DFT results

Ge7STe6 (#166) | DFT (PBEsol) | cell volume per atom: 24.7 Å³/atom
LuAgCuAl (#216) | HSE06 hybrid DFT | cell volume per atom: 17.8 Å³/atom
FePt3Ni12 (#123) | r2SCAN meta-GGA | magnetization M: 0.81 Bohr magnetons per atom
dithallium sulfide (#164) | WC | calculated E_g: 0.00 eV [experiment: Tl2S (R-3): band gap 1.0 eV (approximate)]
Ca2PdIrIn (#47) | r2SCAN meta-GGA | ρ_calc: 7.258 g/cm3 | mean nearest-neighbour distance: 2.806 Å
eta-AuSn4 (#68), relaxed from Ccce | DFT (PBEsol) | calculated E_g: 0.00 eV
Cd5Zn2Se7 (#160) | HSE06 hybrid DFT | calculated E_g (direct): 1.590 eV
C7H5P (#7), -0.5% axial strain in the [010] direction | r2SCAN meta-GGA (remark: doubtful: the cell may not be fully relaxed) | calculated E_g: 3.21 eV
Lu4AlSiNO8 (P21/c) | BLYP (remark: doubtful) | hole effective mass m_h* harmonically averaged over directions: 4.211 m_e
ordered In0.75Ga0.25Te0.75Se0.25 (#8), -0.75% axial strain in the [010] direction | r2SCAN meta-GGA | density of states N(E) averaged over approximately E_F ± 0.2 eV: 0.400 states/eV per atom | strain energy per atom: 0.297 meV per atom | σ (uniaxial, tension positive): -0.378 GPa
La2Ru3CoPb4 (#115) | HSE12s | density of states N(E) averaged over approximately E_F ± 0.2 eV: 0.414 states/eV per atom
LaAlSe2 (Cm), at 6 GPa | MACE-MPA-0 (machine-learned potential) | cell volume per atom: 23.2 Å³/atom